Within RPBE//r2SCAN+rVV10, the etch step (*O)2Si(OH)2 + HF(g) + MeOH(g) → (*O)2SiF(OH) + CH3OH(g) + H2O(g) (HF replacing OH, with MeOH as the proton's relay) on OH-covered SiO2 (0001) surface (α-quartz model) with 9.7 silanediol-type hydroxyls per nm², counted as OH (cell area 1.44 nm²) (remark: not checked against measurements) is found to have a total co-adsorption energy of the two molecules in the initial state, negative for binding of -0.49 eV, a ΔEr from isolated reactants to desorbed products of -0.15 eV, a ΔE (separated reactants → separated products, best site) of -0.20 eV, a reaction energy before product desorption, relative to the separated reactants of -0.53 eV and an energy change on desorption of both gaseous products of 0.37 eV.
The reaction O-InMe2* + O3 → O-InMe(CH2-OOOH)* (oxidant's insertion; following O-H* + InMe3 → O-InMe2* + CH4; the grafted In is bonded to one O and one OH of the surface) on hydroxylated cubic bixbyite In2O3(111) with 3.4 bridging OH groups per nm² (surface supercell of 1.78 nm²) was studied in HSE06-D3(BJ)//r2SCAN+rVV10 (remark: not checked against measurements), where its adsorption energy before reaction (negative if bound) equals -0.65 eV, its overall reaction energy, from the separated reactants to the product equals -2.39 eV and its reaction energy at the most stable site found, from separated reactants to product equals -2.43 eV.
Within PBEsol on HSE06 geometries, a vanadium dopant on a Ga site in β-Ga2O3 [C2/m] (charge +1, spin 1/2, on the Ga site with 6 O at a mean 2.00 Å, about Cs symmetry, nucleus: O with 2 Ga at 1.87 to 2.01 Å and 1 V at 1.88 Å, 1.88 Å from the atom with the most spin, mean of 2 alike) is found to have a ¹⁷O isotropic hyperfine coupling constant of 5.48 MHz, a uniaxial hyperfine constant b of the oxygen-17 nucleus (A∥ = a + 2b) of -4.85 MHz, an oxygen-17 quadrupole coupling constant (QCC) of 2.62 MHz and a spin-up minus spin-down electron count in the atom's Voronoi cell of 0.007 electrons.
Within HSE06 ΔSCF on r2SCAN geometries, a complex of an Y dopant on a Sn site and a Na dopant on a Sn site in romarchite (SnO) (charge 0, atom: Y with 4 O at 2.16 to 2.24 Å, part of the defect) (remark: such values missed their lab check, which had only other elements) is found to have an Y 3d BE shift referenced to the yttrium-on-tin defect with charge +1 of -0.37 eV.
S on Si's site next to Se on Si's site in diamond cubic Si [Fd-3m] (charge +1, spin 1/2, about C3v symmetry, nucleus: S with 3 Si at 2.29 Å, part of the defect, 2.29 Å from the atom with the most spin) was studied in DD-PBE0 on HSE06 geometries (remark: probably depends on the cell's size; sensitive to the k-mesh; the isotropic part lacks core polarization), where its ³³S Fermi contact hyperfine coupling equals 111 MHz and its dipolar part T of the ³³S hyperfine tensor (A∥ = A_iso + 2T) equals 0.75 MHz.
Within r2SCAN on HSE06 geometries, Mo on Zr's site in monoclinic ZrO2 [P21/c] (charge 0, spin 1, about C1 symmetry, nucleus: O with 1 Mo at 2.12 Å and 3 Zr at 2.16 to 2.26 Å, 2.12 Å from the atom with the most spin) (remark: in a test radical the isotropic part was over 25% off the all-electron value) is found to have a ¹⁷O isotropic hyperfine coupling constant of -2.78 MHz and a uniaxial hyperfine constant b of the oxygen-17 nucleus (A∥ = a + 2b) of -2.52 MHz.
Within PBEsol + Landauer transport, Cu substituting for Ni at the (011) twin boundary in MnP-type NiSi (1.51 solute atoms per nm²) (remark: the same calculation in r2SCAN missed its lab check on pure metals' clean boundaries; may not be converged) is found to have a RA_doped − RA_clean of -0.1 fΩ m², an area-specific resistance of 1.68 fΩ m², a mean electron reflection probability of 49.0 % and an area-normalised Landauer conductance, G/A of 0.2909 ×10¹⁵ S/m².
Within ωB97X-D3(BJ), the gas-phase protolysis Rh(EtCp)(chd) + N2H4 → Rh(NH2NH)(chd) + EtCpH (EtCpH: 1-ethylcyclopentadiene, chd: 1,3-cyclohexadiene) is found to have a ΔrS(298 K, 1 bar) of 25.6 J/(mol K) and a zero-point energy correction to the reaction enthalpy of -3.1 kJ mol⁻¹.
an additional Cl atom in a-Ru80P20 (in a single cell, highest saddle point of the easiest unbounded migration path, Ru neighbours at 2.25, 2.27, 2.29, 2.37 Å, ZPE-uncorrected) was studied in RPBE on rescaled r2SCAN geometries (remark: not checked against measurements; for H in metallic glasses such barriers are mostly above the measured ones; a learned potential made the glass), where its Ea for permeation from Cl2(g) per atom equals 3.72 eV.
Within r2SCAN+rVV10, the band of the bend of OH bonded to Ga and Si (the higher in wavenumber of 2 such; one mode per cell) at the reacting site after the step O-SiH2(NHtBu)* + H2O → O-SiH2(OH)* + tBuNH2 (earlier: SiH2(NHtBu)2 binds at O-H and loses NHtBu as tBuNH2) on amorphous InGaZnO4 with 6.9 OH/nm² (simulation cell of 1.2 nm²) (remark: such values missed their lab check in r2SCAN+rVV10; one small patch, and a learned potential made the glass; the product may have lower forms) is found to have a vibrational frequency in the harmonic approximation of 917 cm-1 and a harmonic wavenumber after deuteration (H → D) of 676 cm-1.
Within hybrid DFT (HSE06), near-interface Ga dangling bond (N3 backbonds) + SH, SiO2 on polar GaN (d = 0.7 Å into GaN, interface 1: Ga-polar GaN(0001)/SiO2) (remark: one site in one model; the passivant also bonds to other atoms; its depth differs with its charge) is found to have a net spin polarization N↑ − N↓ in charge state +2 of 0.00 Bohr magnetons.
aqueous-phase rupture of the Si–O linkage by H2O, facilitated by H3PO4, in aluminum silicate modeled as the cluster Si(OH)3-OAl(OH)2(H2O) (microsolvated by 3 extra waters, 1 mol/L etchant, associative route) was studied in LC-ωPBE-D3(BJ)/SMD//B3LYP-D4 (remark: this method missed its lab check; includes the metal's uptake of water; the metal may hold too few waters; forms with a further bridge, which can be much lower, were left out), where its reactant-complex free energy at 25 °C, referenced to the free reactants equals -31.8 kJ mol⁻¹, its Gibbs free energy of the first transition state (Si-O bond formation and H transfer) relative to the separated reactants at 25 °C equals 35.2 kJ mol⁻¹, its G(first intermediate, adduct) − G(separated reactants) at 25 °C equals 30.7 kJ mol⁻¹, its free energy of intermediate 2 (an adduct) with respect to the isolated reactants at 25 °C equals 20.1 kJ mol⁻¹ and its Gibbs free energy of TS3 (Si-O bond cleavage) relative to the separated reactants at 25 °C equals 29.6 kJ mol⁻¹.
A complex of a W dopant on a Hf site and a Sc dopant on a Hf site in ordered Hf0.5Zr0.5O2 [Pc] (polar orthorhombic phase, Hf and Zr in alternate (001) planes, charge 0, spin 1/2, about C1 symmetry, nucleus: W with 7 O at 1.94 to 2.23 Å, part of the defect and with the most spin) was studied in PBEsol on HSE06 geometries (remark: transition-metal guests' couplings missed their lab check; much of the isotropic part may be the PAW potential's error; the PAW potential made test molecules' isotropic parts too large; the orbital term is left out, and may be large; the isotropic part lacks core polarization), where its isotropic component of the ¹⁸³W hyperfine interaction equals -112 MHz.
Within HISS + transition-state theory with a kT/h prefactor, a •O=Hf2 center near the interface of a-HfO2 with single-layer MoS2 (1.5 Å into the amorphous HfO2 from interface 2, total charge 0, reaction: O-H + H′2 → O-H′ + HH′) (remark: one path at one site in one model; may include a change elsewhere in the stack; not checked against measurements) is found to have an order of magnitude, log10(k/s⁻¹), of the forward rate with zero-point vibrational energy correction at 125 °C of -13.0, an order of magnitude, log10(k/s⁻¹), of the forward rate with zero-point vibrational energy correction at 400 °C of -2.2, a log10 of the ZPE-corrected reverse rate constant in s⁻¹ at 125 °C of -9.4 and a log10 of the ZPE-corrected reverse rate constant in s⁻¹ at 400 °C of 0.0.
Within transition-state theory on PBEsol with r2SCAN+rVV10's prefactor, a single Ag adatom at a B step (with a triangular microfacet) of Os(0001) (remark: the same calculation in r2SCAN+rVV10 missed its lab check on barriers) is found to have a hopping rate per path along the step edge, at its foot, at 25 °C of 54000 s⁻¹, a hopping rate per path along the step edge, at its foot, at 100 °C of 1.7e+06 s⁻¹, a hopping rate per path along the step edge, at its foot, at 250 °C of 8.5e+07 s⁻¹ and a hopping rate per path along the step edge, at its foot, at 400 °C of 7.5e+08 s⁻¹.
the reaction Ti(N(CH3)2)3Cp(g) + 2 SiH3N(CH3)2(g) → TiSi2(s) + CpH(g) + 5 CH3NCH2(g) + 5 H2(g) was studied in rev-vdW-DF2 (remark: this method missed its lab check, putting depositions too far uphill), where its electronic energy change of the reaction, ΔE equals 6.85 eV, its ΔG_rxn (200 °C, each gas at 1 bar) equals 0.71 eV, its ΔG_rxn (300 °C, each gas at 1 bar) equals -0.38 eV and its ΔG_rxn (400 °C, each gas at 1 bar) equals -1.46 eV.
Ge substituted at the Ti position in non-crystalline TiB2 (averaged over sites) was studied in DFT (r2SCAN) (remark: not checked against measurements; a learned potential made the glass; some hops differ from the host atom's; sites were chosen for an easy hop of the host's atom), where its E_bind to an adjacent Ti vacancy (> 0 for attraction) equals 0.21 eV.
The band of the bend of CH bonded to two C, Pt and Ru (mixed with the C-C stretch of CH bonded to two C, Pt and Ru; C-C stretch of CH2 bonded to C and Ru; the 4th highest in wavenumber of 8 such; one mode per cell) at the reacting site after the step Pt(MeCp)Me3 → C9H15Pt* + H* (Pt(MeCp)Me3 dissociates at a C-H bond of the ring's methyl) on bare (0001)-oriented Ru (simulation cell of 1.0 nm²) was studied in r2SCAN+rVV10 (remark: not checked against measurements; the product may have lower forms), where its out-of-plane IR intensity per cell equals 0.1 km/mol.
Within optB88-vdW//rev-vdW-DF2, the reaction NH3* + Br* → NH2* + HBr* on Si-terminated HfSi(210) (axes b < c < a) (remark: the same calculation in rev-vdW-DF2 missed its lab check; a lower path, on which other bonds change too, may exist) is found to have an ETS − EIS, with the reactants adsorbed separately as the initial state of 2.17 eV.
Within r2SCAN-D4/SMD//B3LYP-D4, hydrolytic cleavage of the Si-C linkage of SiF3-C2H5 by H3O⁺(aq) (cluster model, low-k film as deposited or plasma-treated) (microsolvated by 3 extra waters, 1 mol/L etchant, associative route) (remark: this method missed its lab check; probably too high, as the hydronium must stay beside the bond) is found to have a reactant-complex free energy at 25 °C, referenced to the free reactants of 34.2 kJ mol⁻¹, a G(adduct intermediate) − G(separated reactants) at 25 °C of 66.3 kJ mol⁻¹, a Gibbs energy of the second transition state relative to the separated reactants (Si-O forms, Si-C breaks and 3 H transfers, 25 °C) of 161.4 kJ/mol and a Gibbs free energy of the product complex relative to the separated reactants at 25 °C of -40.1 kJ mol⁻¹.
The band of the bend of OH bonded to three Mg (mixed with the bend of OH bonded to Hf and three Mg; the 4th highest in wavenumber of 4 such; 6 modes per cell) at the reacting site after the step O-H* + Hf(NMe2)4 → O-Hf(NMe2)3* + HNMe2 on MgO(111) surface carrying 13.1 bridging OH groups per nm² (simulation cell of 0.9 nm²) was studied in DFT (PBEsol) (remark: not checked against measurements; the product may have lower forms; less sure, as it couples to atoms that were held; rough, from few k-points), where its infrared intensity per cell, sum of the two in-plane polarizations equals 760 km/mol.
Within r2SCAN + one-dimensional multiphonon theory with HSE06 coupling, interstitial N in wurtzite AlN [P63mc] (net spin 1 μB at charge +2 and 2 μB at charge +1) (remark: one charge would lose its carrier to a band; other routes probably dominate; depends on where the coupling is taken; such values missed their lab check badly, and real capture can be far faster) is found to have a hole capture cross-section σp at 300 K via direct multiphonon emission, defect charge q = +1 before capture of 1.1e-23 cm².
Within rev-vdW-DF2, an ordered monolayer of the phosphonic acid C11H25O3P (R-PO(OH)2 → RPO3H* + H*, R = undecyl, H* on a surface anion) on bare GaN(10-10) (remark: not checked against measurements; a small difference, which magnifies errors; at one density or more, protons moved, so the layer isn't quite the equation's product) is found to have a reaction energy ΔEr per molecule inserted into the monolayer (from 2.43 to 3.04 molecules/nm², negative if downhill) of -6.3 eV and a reaction energy ΔEr per molecule inserted into the monolayer (from 3.04 to 4.06 molecules/nm², negative if downhill) of -2.6 eV.
a vertical heterostructure of one HfSe2 monolayer on one polar α-In2Se3-type In2S3 monolayer (1×1/1×1 stacking, polar layer strained to match, polarization pointing toward HfSe2 on its tetrahedral side) was studied in r2SCAN+rVV10 (remark: not checked against measurements), where its electrostatic potential difference (top vacuum minus bottom vacuum) equals 1.679 V.
An O atom (bonded to 1 In and 3 Ga at 1.90 to 2.56 Å) in amorphous phase of In-Ga-Zn-O with 2:3:1 cation stoichiometry (defect-free quenched configuration #5) was studied in DFT (r2SCAN) (remark: such values missed their lab check; a learned potential made the glass; the sign means little, as η is near 1), where its C_Q (e²qQ/h) of ¹⁷O equals 1.99 MHz and its electric field gradient asymmetry parameter equals 0.90.
The etch step *TaOCl + *Cl → TaOCl2(g) (the Ta is an adatom, and takes Cl from the terrace) on Ta(110) with 4.9 Cl per nm² on its terrace (1.23 nm² cell) was studied in r2SCAN+rVV10 (remark: not checked against measurements; the open-shell product is less sure), where its net reaction energy after product desorption equals 5.26 eV and its desorption energy (E_des) of the gas-phase product equals 4.82 eV.
An O atom (bonded to 1 In, 1 Ga and 1 Zn; 2.85 Å from the defect) at an O vacancy (charge 0; the missing O was bonded to 1 In and 2 Ga; nearest metals Ga at 1.5 Å, Ga at 1.6 Å, In at 2.3 Å, Zn at 2.9 Å and Zn at 2.9 Å) in amorphous phase of In-Ga-Zn-O with 1:2:1 cation stoichiometry was studied in HSE06 on r2SCAN geometries (remark: such values missed their lab check; a learned potential made the glass; the sign means little, as η is near 1), where its C_Q (e²qQ/h) of ¹⁷O equals 4.75 MHz.
An O-vacancy complex in diamond (C) (spin state with total moment 1 μB for defect charge +1 and 2 μB for defect charge 0) was studied in HISS (remark: may be a broken-symmetry spin state; such values missed their lab check), where its lattice relaxation energy in charge state +1, starting from the relaxed structure of charge state 0 equals 0.13 eV, its Huang–Rhys factor on the q = +1 potential energy surface, starting from the q = 0 structure equals 1.4, its effective phonon energy at charge +1, +1/0 configuration coordinate equals 89 meV, its lattice relaxation energy in charge state 0, starting from the relaxed structure of charge state +1 equals 0.11 eV, its Huang–Rhys factor on the q = 0 potential energy surface, starting from the q = +1 structure equals 1.3 and its effective phonon energy at charge 0, +1/0 configuration coordinate equals 85 meV.
An O atom (bonded to 3 In and 1 Ga; 3.53 Å from the defect) at interstitial H (charge +1; as a hydroxyl; nearest metals In at 2.4 Å, Ga at 2.4 Å, Ga at 2.5 Å, In at 2.6 Å and In at 3.8 Å) in a-InGaO (In:Ga = 1:1) was studied in DFT (r2SCAN) (remark: such values missed their lab check; a learned potential made the glass), where its C_Q (e²qQ/h) of ¹⁷O equals 2.83 MHz and its electric field gradient asymmetry parameter equals 0.66.
A surface O atom (bonded to 2 Hf, and to Hf of the adsorbate; 0.8 Å below the adsorbate-free surface's top heavy atom) beside reacted Hf(NEtMe)4 (turned into C12H33HfN4 (with H from the slab, on O)) on amorphous HfO2 with 6.7 OH groups/nm² (surface coverage 0.42 nm⁻²) was studied in r2SCAN on r2SCAN+rVV10 geometries (remark: one small patch, and a learned potential made the glass; other products may be lower), where its Bader charge on O in the ground state equals -1.33 e and its final-state Bader charge of O, including the core-hole charge equals -0.80 e.
2H-MoS2 (P63/mmc) doped on the S site to F/(F + S) = 6.25% (2.3×10²¹ cm⁻³) (bulk layered crystal, periodic neutral dopants, undoped r2SCAN+rVV10 lattice, site symmetry m, no SOC) was studied in HSE06 on r2SCAN+rVV10 geometries (remark: not checked against measurements; another form is close in energy, and other methods may prefer it; one dopant per cell can't show mixed charge states), where its ratio of free-carrier concentration in the host bands to dopant concentration equals 0.00.
Within rev-vdW-DF2, the HCl adsorbate on the RhAl(110) slab with mixed Al–Rh termination and a pre-existing Cl adlayer of 6.9 atoms/nm² (A = 1.01 nm²) (remark: this method missed its lab check on clean surfaces; an adsorbed state may be short-lived) is found to have a ΔE_ads (negative for stable adsorption) of -0.34 eV.